- PdTeSe (P-3m1): HSE06+D3(BJ) theoretical E_g 0.0 eV